interstitial O near the interface of Al2SiO5 on GaN(0001), 3.1 Å into the amorphous Al2SiO5 from interface 2, the N face, (000-1), of GaN against Al2SiO5, bonded to 1 Al + 1 O at charge +1, bonded to 1 Al + 1 Si at charge -2 / DFT-HSE06 (remark: one site in one model; includes a wider rearrangement of the stack; the defect moves or rebonds away from this site; this method missed its lab check) / transition level above valence band of GaN (0/-2) 1.90 eV / transition level below conduction band of GaN (0/-2) 1.31 eV / transition level above valence band of amorphous Al2SiO5 (0/-2) 2.80 eV / transition level below conduction band of amorphous Al2SiO5 (0/-2) 2.91 eV
HfZrO4 (Pc), La on Zr's site next to N on O's site, polar orthorhombic phase, Hf and Zr in alternate (001) planes, charge +1, spin 1/2, on the O site with 2 Hf and 2 Zr at a mean 2.19 Å, about C1 symmetry, nucleus: O with 2 Hf at 2.15 to 2.36 Å and 2 Zr at 2.20 to 2.36 Å, 2.54 Å from the atom with the most spin / r²SCAN on HSE06 geometries (remark: in a test radical the isotropic part was over 25% off the all-electron value) / isotropic ¹⁷O hyperfine coupling a -19.2 MHz / axial ¹⁷O hyperfine coupling b (A∥ = a + 2b) -8.04 MHz
bare InP(110), gain peak (mostly the umbrella of CH3 bonded to Si; the higher in wavenumber of 2 such) in the infrared difference spectrum (after less before, reacting groups only, field normal to the surface, 20 cm-1 line width) of the step SiMe3(NMe2) → SiMe3* + NMe2*, 1.5 nm² per periodic cell / r²SCAN+rVV10 (remark: not checked against measurements; the product may have lower forms) / infrared intensity gained (per cell, as that of one line of the same height) 7.2 km/mol
a-InGaO (In:Ga = 1:2), O atom (neighbours Ga at 1.79 Å (which has 4 O), Ga at 1.87 Å (4 O), Ga at 2.08 Å (5 O)), undefected host, quenched structure no. 4, broadening width 1 eV, energies corrected to reproduce the experimental peak in ZnO / r²SCAN with a full core hole (remark: not checked against measurements; a learned potential made the glass) / peak cross-section of the O K-edge absorption (1st of 4 peaks) 0.96 Mb / peak cross-section of the O K-edge absorption (2nd of 4 peaks) 0.94 Mb / peak cross-section of the O K-edge absorption (3rd of 4 peaks) 0.46 Mb / peak cross-section of the O K-edge absorption (4th of 4 peaks) 0.40 Mb
Ni(tmeda)Cl2 adsorbed on Ni/Si-terminated NiSi(111) precovered with 2.6 N(CH3)2 per nm², 1.54 nm² cell, tmeda: tetramethylethylenediamine / RPBE//rev-vdW-DF2 (remark: the same calculation in rev-vdW-DF2 missed its lab check on clean surfaces; an adsorbed state may be short-lived; may be bound too weakly, as this method favours another spin) / adsorption energy (negative if bound) 0.91 eV
orthorhombic (Pca2_1) HfO₂(001) ferroelectric capacitor with Pt(110) electrodes at zero bias, 8 cation planes thick, fcc Pt strained to fit the film, abrupt single-domain model, polarization counted from cubic fluorite, polarized from bottom to top, with one O moved from the film's outermost layer into the electrode at the top interface, one per 79 Å², neutral cell / r²SCAN+rVV10 (remark: not checked against measurements; the electrode is strained by up to 6.2%; an electrode reconstructed; the defect may be spread over several sites) / distance from the emptied site to the nearest Pt (after relaxation) 1.80 Å / distance from the emptied site to the nearest O (after relaxation) 2.43 Å / distance from the emptied site to the nearest Hf (after relaxation) 2.02 Å / distance from the moved O to the nearest Pt (after relaxation) 1.97 Å
gaseous W(CO)4(NMe3)⁺, doublet, rearranged, cation of: tetracarbonyl(trimethylamine)tungsten / ωB97X-D3(BJ) / Hirshfeld charge on the W atom 0.23 e / Hirshfeld spin population on the W atom 0.60
SiI₃CH₃(a) → CH₃(a) + SiI₃(a), Ti₅Si₃(0001), Si/Ti termination / RPBE//rev-vdW-DF2 (remark: not checked against measurements; the program warned about an electronic state) / reaction energy (each species adsorbed separately) -2.01 eV
a-GaZnO (Ga:Zn = 1:1), Zn atom (with a share of the trapped electrons; neighbours O at 1.97, 2.11 and 2.30 Å; nearest metal Ga at 2.44 Å; 2.33 Å from the defect) at interstitial H (charge -1; as a hydroxyl; nearest metals Zn at 2.2 Å, Zn at 2.3 Å, Ga at 2.4 Å, Ga at 2.5 Å and Zn at 2.6 Å) / HSE06 on r²SCAN geometries (remark: such values missed their lab check; a learned potential made the glass; metals trap two of the electrons; includes a lasting rearrangement of the glass) / quadrupole coupling C_Q of ⁶⁷Zn -30.0 MHz / field-gradient asymmetry η 0.48
Al₃InP₄ (P4̄3m, No. 215), titanium-on-aluminum substitution (TiAl), chemically ordered alloy / DD-RSH-CAM / distance from the Ti atom to its nearest neighbour, P (charge +1) 2.39 Å / displacement of the Ti atom from the lattice site (charge +1) 0.01 Å / distance from the Ti atom to its nearest neighbour, P (charge 0) 2.46 Å / displacement of the Ti atom from the lattice site (charge 0) 0.01 Å / distance from the Ti atom to its nearest neighbour, P (charge -1) 2.51 Å / displacement of the Ti atom from the lattice site (charge -1) 0.01 Å
gaseous InMe(NHMe), name: methyl(methylamido)indium / G0W0@ωB97X-D3(BJ)//ωB97X-D3(BJ) (remark: not checked against measurements) / binding energy of occupied level 7 (counted from the highest, with levels of like energy grouped) 13.8 eV / binding energy of occupied level 8 (counted from the highest, with levels of like energy grouped) 13.9 eV / binding energy of occupied level 9 (counted from the highest, with levels of like energy grouped) 14.0 eV / binding energy of occupied level 10 (counted from the highest, with levels of like energy grouped) 14.1 eV / binding energy of occupied level 11 (counted from the highest, with levels of like energy grouped) 14.4 eV / binding energy of occupied level 12 (counted from the highest, with levels of like energy grouped) 15.6 eV
aqueous [Hg(C3H3O4)(H2O)4]⁺, distorted trigonal bipyramidal, singlet, ligand bound by 1 carboxyl O, protonated at carboxyl O; ligand, in any protonation state: malonate / B3LYP-D4/C-PCM with no outer waters / O-H bond length of the most positive H 0.973 Å / zero-point energy 426.1 kJ/mol / coordination number of Hg 5
hydroxylated MgO(111), with 13.1 bridging OH per nm², recoil ejection of Mg from the surface, individual trajectory of magnesium recoiling perpendicularly outward from 2.02 Å below the slab's highest atom, initial kinetic energy 22.13 eV, 6 Mg–O bonds to the surface, 0 K, 0.91 nm² cell / r²SCAN molecular dynamics / force pulling the Mg back (at 4.12 fs) 5.38 eV/Å / force pulling the Mg back (at 8.49 fs) 4.29 eV/Å / force pulling the Mg back (at 12.36 fs) 2.68 eV/Å / force pulling the Mg back (at 17.23 fs) 4.10 eV/Å / force pulling the Mg back (at 21.49 fs) 5.25 eV/Å / force pulling the Mg back (at 27.23 fs) 5.15 eV/Å
a-InGaO (In:Ga = 1:1), O atom (bonded to 2 In and 1 Ga at 1.83 to 2.17 Å), pristine, quenched model 7 / HSE06 on r²SCAN geometries (remark: such values missed their lab check; a learned potential made the glass; the sign means little, as η is near 1) / quadrupole coupling C_Q of ¹⁷O 4.71 MHz
O₂ interstitial in amorphous Ga-Zn oxide with a cation ratio of Ga:Zn = 5:1, mean over sites next to voids / DFT-r2SCAN (remark: a learned potential made the glass; not checked against measurements, and a related check on crystals missed) / effective correlation energy U 0.17 eV
rutile titanium(IV) oxide (P4₂/mnm, No. 136), manganese-on-titanium substitution (MnTi), N↑ − N↓ equivalent to 4 μB at q = +1 and 3 μB at q = 0 / DFT-HSE06 (remark: the same atoms are lower as another defect; depends on the cell's size; the host also self-traps holes; from an extrapolated curve; such barriers missed their lab check, and real ones can be far lower) / classical capture barrier from the configuration-coordinate curves (hole capture at charge 0) 0.15 eV / Marcus capture barrier (hole capture at charge 0) 0.15 eV
Si–H oxidation in SiH(SiH₃)F–H (Si model cluster) by HO₂⁻(aq), with 3 extra water molecules treated explicitly, 1 mol L⁻¹ etchant, oxidation via a multistep mechanism / PBE0-D3(BJ)/SMD//B3LYP-D4 (remark: this method missed its lab check; no saddle was found, so a constrained structure stands in for it) / Gibbs energy of the first transition state relative to the separated reactants (Si-O forms, 25 °C) 23.2 kJ/mol
an isolated pair of neutral Os and Tl atoms, lowest electronic state found / scalar-relativistic r²SCAN / highest occupied orbital energy (1 Å apart) -5.83 eV / highest occupied orbital energy (1.1 Å apart) -5.46 eV / highest occupied orbital energy (1.2 Å apart) -5.50 eV / highest occupied orbital energy (1.3 Å apart) -5.06 eV / highest occupied orbital energy (1.4 Å apart) -4.95 eV / highest occupied orbital energy (1.5 Å apart) -4.73 eV
Cl-for-Si substitutional defect at the coincidence heterointerface between C54 TiSi₂(001) and N-terminated TiN(111), 1 solute atom/1.38 nm², supercell matching 7:19 surface cells, rotation θ = 4.2°, ε(TiN) = -3.1%, -3.6%, with a < b < c / DFT-PBEsol (remark: the same calculation in r2SCAN missed its lab check; an idealized interface, with no sites tried inside the TiN; may depend strongly on the coverage; the conductor would break within itself first; the fracture surfaces are metastable) / Rice-Wang change in the work of separation per solute atom (negative if embrittling) (solute on the TiSi2 fracture surface) -2.54 eV
gaseous CoCl3, name: cobalt trichloride / binary-encounter-Bethe (BEB) theory on G0W0 levels//ωB97X-D3(BJ) (remark: not checked against measurements) / total electron-impact ionization cross section at 100 eV 12.5 Å² / total electron-impact ionization cross section at 200 eV 10.2 Å² / total electron-impact ionization cross section at 500 eV 6.22 Å² / total electron-impact ionization cross section at 1000 eV 3.85 Å²
β-Si₃N₄(0001) slab capped with 6.0 NH₂/nm² and 6.0 NH/nm², etch step (*N)Si(OH)3 + H2O(g) → *NH + Si(OH)4(g) (H2O breaking the last Si-N back bond, with a neighbouring group of the surface as the proton's relay; once the site has reacted with 2 H2O), A_cell = 1.50 nm² / transition-state theory on HSE06-D3(BJ)//r²SCAN+rVV10 (remark: r2SCAN+rVV10 missed its lab check on barriers; a lower path may exist) / log10 of the rate of crossing the barrier in s⁻¹ (from the gas at 1 Torr, per free site, 25 °C) -16.0 / log10 of the rate of crossing the barrier in s⁻¹ (from the gas at 1 Torr, per free site, 250 °C) -7.0 / log10 of the rate of crossing the barrier in s⁻¹ (from the gas at 1 Torr, per free site, 600 °C) -2.1 / log10 of the rate constant of crossing the barrier in s⁻¹ (from the adsorbed state, 25 °C) -14.1 / log10 of the rate constant of crossing the barrier in s⁻¹ (from the adsorbed state, 250 °C) -1.4 / log10 of the rate constant of crossing the barrier in s⁻¹ (from the adsorbed state, 600 °C) 5.5
boron monoarsenide (F4̄3m, No. 216), Ge_B at the As core of the 30° Shockley partial dislocation, Burgers vector 1/6⟨112⟩, line along ⟨110⟩, glide plane (111), core structure: glide set, with its core atoms paired along the line, one defect per 13.5 Å of line / HSE06 on r²SCAN geometries (remark: the same calculation in r2SCAN missed its lab check in Si; includes the potential of a charged line, which depends on the cell) / binding energy to the dislocation (positive if they attract, Fermi level at mid-gap, charge -1 at the core and +1 in the bulk) 0.69 eV / binding energy to the dislocation (positive if they attract, charge +1) 0.49 eV
theta-Al2O3 (C2/m), Mg on Al's site next to Mg on Al's site, charge 0, spin 1, on the Al site with 6 O at a mean 1.93 Å and the Al site with 6 O at a mean 1.93 Å, about Ci symmetry, nucleus: O with 3 Al at 1.77 to 1.88 Å, 2.61 Å from the atom with the most spin, mean of 2 alike / DFT-HSE06 / net p spin on the atom (in its PAW sphere) 0.050 electrons
gas-phase oxidative-addition pathway from Mo(C₆H₆)(CO)₂ + SiH₂Cl₂ to Mo(SiH₂Cl)(C₆H₆)Cl(CO)₂ / ωB97X-D3(BJ) (remark: the path may end in a higher isomer of the product) / reaction entropy at 298 K and 1 bar -176.7 J/(mol K) / zero-point contribution to the reaction enthalpy 6.0 kJ/mol
elemental ruthenium (P6₃/mmc, No. 194), brittle cleavage along a (0001) sheet of V solutes occupying Ru lattice sites, V areal density 3.95 nm⁻², i.e. 1 per 4 in-plane primitive cells, uncharged cell, interlayer spacing 2.13 Å at the cut / DFT-r2SCAN (remark: r2SCAN probably overstates the clean faces' magnetism) / rigid separation energy (at a rigid opening of 0.25 Å) 0.470 J/m² / rigid separation energy (at a rigid opening of 0.45 Å) 1.201 J/m² / rigid separation energy (at a rigid opening of 0.54 Å) 1.555 J/m² / rigid separation energy (at a rigid opening of 0.65 Å) 1.988 J/m² / rigid separation energy (at a rigid opening of 0.9 Å) 2.912 J/m² / rigid separation energy (at a rigid opening of 1.4 Å) 4.312 J/m²
Si₃Ge (P-4m2) doped with aluminum to 1.9×10²⁰ cm⁻³ (0.521% of the silicon sites), chemically ordered alloy, neutral supercell dopants, site coordinated by 2 Si + 2 Ge, host r2SCAN lattice constants, mm2 site symmetry, SOC neglected / LAK on r²SCAN geometries (remark: not checked against measurements; another form is close in energy, and other methods may prefer it) / shift of the valence band edge on doping (aligned at the host's cores) 0.049 eV / spectral weight kept by the valence band edge 91 % / share of the valence band edge on Al 1.3 % / shift of the conduction band edge on doping (aligned at the host's cores) 0.013 eV / spectral weight kept by the conduction band edge 99 % / share of the conduction band edge on Al 0.2 %
amorphous SiO₂ film on a β-Ga₂O₃(2̄01) substrate, O atom (bonded to 1 Si at 1.59 Å and 1 Ga at 1.81 Å with an angle of 137°; 3.1 Å from the defect's centre; 1.1 Å into the amorphous SiO2 from the interface) at interstitial H (charge -1; 1.1 Å into the β-Ga2O3 from the interface) in a stack / HSE06 ΔSCF (remark: atoms' shifts narrowly missed their lab check; one small model of the interface; includes a wider rearrangement of the stack; a lower structure may be missing) / core-level O 1s binding-energy shift (relative to the same atom without the defect) -2.26 eV
TiSi (Pnma), Nb on Si's site, rich limits set by the pure elements or spontaneous vacancies, ignoring other compounds / optB86b-vdW on r²SCAN geometries (remark: not checked against measurements) / solution energy (Ti-rich, Nb from bulk Nb) 1.66 eV / solution energy (Si-rich, Nb from bulk Nb) 3.21 eV
amorphous In-Ga-Zn oxide (In:Ga:Zn = 1:1:4), O atom (bonded to 2 Ga and 2 Zn; 3.85 Å from the defect) at interstitial H (charge -1; as a hydroxyl; nearest metals Zn at 2.3 Å, Zn at 2.5 Å, Zn at 2.5 Å, Zn at 2.6 Å and Ga at 2.9 Å) / DFT-r2SCAN (remark: such values missed their lab check; a learned potential made the glass; it may ionize in a larger cell; metals trap two of the electrons, and in HSE06 such forms are almost never as stable as charge +1; includes a lasting rearrangement of the glass; the sign means little, as η is near 1) / quadrupole coupling C_Q of ¹⁷O 2.26 MHz / field-gradient asymmetry η 0.90
threefold-coordinated C atom (Si_3≡C•) near the interface of SiO₂ on polar 4H-SiC faces, 0.8 Å into the 4H-SiC from interface 2, the C face, (000-1), of 4H-SiC against SiO2, total charge +1, reaction: C-H → bare C + H on a nearby anion / r²SCAN + transition-state theory with a kT/h prefactor (remark: one path at one site in one model; the products have a lower arrangement; the same calculation in HSE06 missed its lab check) / log10 of the zero-point-corrected reverse rate per second (at 125 °C) 10.7 / log10 of the zero-point-corrected reverse rate per second (at 400 °C) 11.8
amorphous In-Ga-Zn oxide (In:Ga:Zn = 3:2:1), O atom (bonded to 2 In and 1 Ga at 1.82 to 2.27 Å), defect-free, quenched sample 6 / HSE06 on r²SCAN geometries (remark: such values missed their lab check; a learned potential made the glass) / quadrupole coupling C_Q of ¹⁷O 5.46 MHz
aluminium nitride, manganese-on-aluminum substitution (MnAl), net charge: -1, number of unpaired electrons: 5 / r²SCAN + T-matrix (remark: not checked against measurements; the defect's scattering is probably a little low; a charged defect's resonance can depend on the cell's size; leaves out scattering by the defect's spin or reorientation) / lowest resonant phonon-scattering frequency (sharp or broad, from the scattering phase shifts) 5.2 THz